First-principles data

Within PBEsol, the band of the symmetric Si-O stretch of OH bonded to Si (mixed with the bend of OH bonded to Si; one mode per cell) on amorphous SiO2 with 2.1 OSiMe3 and 2.1 OH per nm² (1.5 nm² cell) (remark: not checked against measurements; one small patch, and a learned potential made the glass; rough, from few k-points) is found to have an integrated IR absorption intensity per cell, summed over both in-plane polarisations of 44 km/mol.

The band of the Ge-Si stretch of SiH bonded to two Cl and Ge (one mode per cell) at the reacting site after the step SiH2Cl2(g) → SiHCl2* + H* (at neighbouring atoms of two dimers in one row (bare Ge and bare Ge)) on silicon (001) (clean, 2x1 reconstruction) (2.4 nm² surface cell) was studied in PBEsol (remark: not checked against measurements; the product may have lower forms; rough, from few k-points), where its integrated IR absorption intensity per cell, summed over both in-plane polarisations equals 5.0 km/mol.

The band of the rock of CH3 bonded to O (4 modes per cell) at the reacting site after the step N-H* + Si(nPr)(OMe)3 → N-Si(nPr)(OMe)2* + MeOH on (0001) face of beta-Si3N4 carrying 6.0 NH2 sites and 6.0 NH sites per nm² (1.5 nm² surface cell) was studied in r²SCAN+rVV10 (remark: not checked against measurements; the product may have lower forms), where its infrared band strength per cell for out-of-plane polarisation equals 10 km/mol.

Within PBEsol, the band of the antisymmetric Al-F stretch of F bonded to two Al (mixed with the Al-F stretch of F bonded to two Al; the higher in wavenumber of 2 such; 2 modes per cell) on fluorinated α-Al2O3(0001), with 15.3 bridging F per nm² (1.4 nm² cell) (remark: not checked against measurements; rough, from few k-points) is found to have an integrated IR absorption intensity per cell, summed over both in-plane polarisations of 0.0 km/mol.

The band of the bend of OH bonded to Ga (one mode per cell) at the reacting site after the step O-H* + O-AlCl2* → (O)2AlCl* + HCl (earlier: AlCl3 monomer binds at O-H and loses Cl as HCl) on amorphous InGaZnO4 surface with 6.9 OH groups per nm² (1.2 nm² surface cell) was studied in PBEsol (remark: not checked against measurements; one small patch, and a learned potential made the glass; other bonds also changed, which the equation doesn't show; the product may have lower forms; rough, from few k-points), where its integrated IR absorption intensity per cell, summed over both in-plane polarisations equals 97 km/mol.